Within r2SCAN molecular dynamics, the recoil ejection of Si(OH) from the surface of OH/H-terminated Si0.5Ge0.5(100), OH on dimer Si and H on dimer Ge, on alternate sides of the row (kick along the outward normal to the group Si(OH) as a whole, which has 3 Si-Ge bonds to the surface and whose Si lies 2.10 Å below the highest atom, 1.22 nm² cell at 0 K, one trajectory after a recoil of 7.605 eV) is found to have a rise of the Si(OH) (at 10.3 fs) of 0.57 Å, a rise of the Si(OH) (at 19.3 fs) of 1.01 Å, a rise of the Si(OH) (at 32.8 fs) of 1.54 Å, a rise of the Si(OH) (at 47.8 fs) of 2.03 Å, a rise of the Si(OH) (at 64.3 fs) of 2.52 Å and a rise of the Si(OH) (at 83.8 fs) of 3.02 Å.